Calculated properties

transition-state theory with Eckart tunneling on r²SCAN-D4//ωB97X-D3(BJ) gives the oxidative addition of HBr to Ir(acac)(CO)2 to form IrH(acac)Br(CO)2 in the gas phase (acac: acetylacetonate) (remark: the same calculation in ωB97M-V missed its lab check on rates; may be far slower at low pressure) a log10 k_HPL at 100 °C (k in cm³/molecule/s) of -17.5, a log10 k_HPL at 200 °C (k in cm³/molecule/s) of -16.6, a log10 k_HPL at 300 °C (k in cm³/molecule/s) of -16.0 and a log10 k_HPL at 400 °C (k in cm³/molecule/s) of -15.6.

r2SCAN meta-GGA gives H diffusion along the coincident-site Ir(111)/TaN(0001) heterointerface (N-terminated, WC-type TaN) (16:13 surface unit cells, twist angle 13.9°, in-plane strain in TaN of 2.7% and 2.7%) (remark: this method missed its lab check; an idealized interface) an activation enthalpy of diffusion in the [-101] direction, including any defect formation enthalpy of 1.12 eV, an activation enthalpy of diffusion in the [1-21] direction, including any defect formation enthalpy of 1.12 eV, an activation energy difference relative to bulk diffusion, along the easiest direction of 0.82 eV and a lowest grain-boundary diffusion activation energy relative to bulk, including the segregation energy of -0.66 eV.

r²SCAN+rVV10 gives Nb-alloyed KTaO3 perovskite with 1 Nb on the Ta sublattice per 8 formula units (R3m, cell relaxed at zero pressure) (remark: not checked against measurements) an O character of the VBM of 1, a fractional contribution of tantalum to the conduction band edge of 0.67, a fractional contribution of niobium to the conduction band edge of 0.26 and a fractional contribution of oxygen to the conduction band edge of 0.05.

r²SCAN+rVV10 gives the reaction Zr(NEtMe)4 → Zr(NEtMe)3* + NEtMe* (dissociative adsorption) on bare Si(100), with buckled dimers (p(2×2)) (1.18 nm² cell) (remark: this method missed its lab check on barriers; a higher saddle may lie on the way; crowded by its periodic images; the saddle covers only a later part of the step; the saddle covers only part of the step) an activation energy of the backward reaction of 0.19 eV.

HSE06 hybrid DFT predicts that a complex of O-site N and Zr-site Nb in m-zirconia (charge -1, spin 1/2, on the O site with 4 Zr at a mean 2.21 Å, about C1 symmetry, nucleus: Nb with 6 O at 2.03 to 2.28 Å and 1 N at 2.04 Å, part of the defect and with the most spin) (remark: transition-metal guests' couplings missed their lab check; much of the isotropic part may be the PAW potential's error; the PAW potential put a test molecule's isotropic part far off; the orbital term is left out, and may be large) has a smallest-magnitude principal value of the ⁹³Nb hyperfine tensor of -90.9 MHz, a ⁹³Nb HFC principal value (middle in magnitude) of -238 MHz, a largest-magnitude principal value of the ⁹³Nb hyperfine tensor of -450 MHz and a core-polarisation contribution to A_iso(⁹³Nb) of -48.1 MHz.

optB86b-vdW on r²SCAN geometries predicts that Ir migration by the vacancy mechanism in Ru (space group P63/mmc) (on Ru's site, paired with a vacancy of Ru) (remark: the same calculation in r2SCAN missed its lab check on differences between solutes) has an intrinsic diffusion activation energy (equilibrium vacancies) of 5.33 eV and a Q at fixed vacancy concentration of 2.40 eV.

transition-state theory on HSE06-D3(BJ)//r²SCAN+rVV10 with a CCSD(T) cluster correction predicts that the reaction O-SiH(NMe2)2* + OH → O-SiH(NMe2)(OH)* + NMe2 (ligand's substitution by a radical; following O-H* + SiH(NMe2)3 → O-SiH(NMe2)2* + HNMe2; the grafted Si is bonded to one O of the surface) on α-cristobalite SiO2(101) slab with 4.9 single Si–OH groups per square nanometer of surface (periodic cell with a 1.63 nm² cross section) (remark: not checked against measurements; a higher saddle may lie on the way; an electron probably moves, or a bond changes, on adsorption; the products lie above the transition state; the surface has already gained unpaired spins) has a log10 of the first-order rate constant in s⁻¹ for barrier crossing from the adsorbed state at 100 °C of 10.0, a log10 of the first-order rate constant in s⁻¹ for barrier crossing from the adsorbed state at 200 °C of 10.7, a log10 of the first-order rate constant in s⁻¹ for barrier crossing from the adsorbed state at 300 °C of 11.1 and a log10 of the first-order rate constant in s⁻¹ for barrier crossing from the adsorbed state at 400 °C of 11.5.

PBEsol on r²SCAN+rVV10 geometries gives perovskite BaTiO3 with 1 La for Ba and 1 K for Ba in 8 formula units (lowest arrangement found, stress-free, space group Cm, pseudocubic axes a ≤ b ≤ c) (remark: not checked against measurements) an avg. O Born effective charge (BEC, aa component) of -3.08 e, an average Born effective charge of O along the b axis of -3.08 e and a Born effective charge along c averaged over all O ions of -3.03 e.